First-principles data

LuB₂C (space group Pbam), crystal structure from r2SCAN, cell edges c, a, b in order of increasing length | r²SCAN + SOC | average Fermi velocity: 6.38 ×10⁵ m/s
RuTaB (space group Pmma), r2SCAN-relaxed structure, b < c < a | PBEsol | average Fermi velocity: 3.53 ×10⁵ m/s
silver(II) oxide (AgO) (space group P4₂/mmc), r2SCAN-optimized geometry | r²SCAN | average Fermi velocity: 4.03 ×10⁵ m/s
Nb₄KO₅F (space group P4/mmm), r2SCAN-optimized geometry | r²SCAN | average Fermi velocity: 4.72 ×10⁵ m/s
rock-salt SnSb (space group Fm-3m), r2SCAN structure | r²SCAN + SOC (remark: without dispersion, so weakly bound layers or chains may lie too far apart) | average Fermi velocity: 15.1 ×10⁵ m/s
Ga₈CoLu₂ (space group P4/mmm), r2SCAN-optimized geometry | LAK | average Fermi velocity: 7.99 ×10⁵ m/s
hafnium indium carbide MAX phase (space group P6₃/mmc), r2SCAN-optimized geometry | r²SCAN + SOC | average Fermi velocity: 7.18 ×10⁵ m/s
PtCaAs (space group I4₁md), r2SCAN-optimized geometry | LAK | average Fermi velocity: 4.98 ×10⁵ m/s
TiP (space group P63/mmc), r2SCAN structure | LAK | average Fermi velocity: 3.88 ×10⁵ m/s
HfPtAl (space group P-62m), r2SCAN structure | r²SCAN + SOC | average Fermi velocity: 3.61 ×10⁵ m/s
Pd₂BiO₄ (space group P1̄), crystal structure from r²SCAN, cell edges a, b, c in order of increasing length | r²SCAN + SOC (remark: it has a gap, or nearly one, in some functional, so may be no metal) | average Fermi velocity: 1.68 ×10⁵ m/s
PdTiGe (space group P6̄2m), r2SCAN-optimized geometry | PBEsol | average Fermi velocity: 2.10 ×10⁵ m/s
LaIrP (space group I41md), r2SCAN structure | PBEsol | average Fermi velocity: 3.71 ×10⁵ m/s
Zr3AlN (space group Cmcm), r2SCAN structure, axes a < c < b | r²SCAN | average Fermi velocity: 4.49 ×10⁵ m/s
Ru₃YB₂ (space group P6/mmm), r2SCAN-optimized geometry | PBEsol | average Fermi velocity: 4.52 ×10⁵ m/s
D019 lanthanum trialuminide, r2SCAN-optimized geometry | r²SCAN + SOC | average Fermi velocity: 5.99 ×10⁵ m/s
La3Pt4Zn4 (space group Immm), r2SCAN structure, axes a < b < c | PBEsol | average Fermi velocity: 4.71 ×10⁵ m/s
B2 RuSc, r2SCAN-optimized geometry | r²SCAN | average Fermi velocity: 7.66 ×10⁵ m/s
TiP-type hafnium phosphide (space group P6₃/mmc), r2SCAN-optimized geometry | r²SCAN + SOC | average Fermi velocity: 5.47 ×10⁵ m/s
In₆Au₄K (space group P6̄m2), r2SCAN-optimized geometry | LAK | average Fermi velocity: 9.51 ×10⁵ m/s
AlB2-type ScB2 (space group P6/mmm), r2SCAN structure | r²SCAN | average Fermi velocity: 6.71 ×10⁵ m/s
Pd₂Ta (space group Immm), crystal structure from r²SCAN, cell edges a, b, c in order of increasing length | r²SCAN | average Fermi velocity: 6.01 ×10⁵ m/s
B2 RhAl (space group Pm-3m), r2SCAN structure | LAK | average Fermi velocity: 8.73 ×10⁵ m/s
YCI (space group C2/m), DFT-r2SCAN optimised structure, b0 < a0 < c0 | r²SCAN (remark: without dispersion, so weakly bound layers or chains may lie too far apart) | average Fermi velocity: 5.53 ×10⁵ m/s